When SrPb2F6 [P-3m1] is calculated with r2SCAN meta-GGA, the net moment is 0.00 μB per atom. When CuTaO3 [R-3c] is calculated with r2SCAN+rVV10, the net moment is 0.00 μB per atom.